Simulation summary

compound  symmetry  theory  remark  highest optical phonon frequency at Γ [cm^-1]
Co2Pb3  P-3m1, trigonal  EAM (force field)  doubtful: it relaxed to a cell whose proportions differ from the given one's by over 8%; without LO-TO splitting  147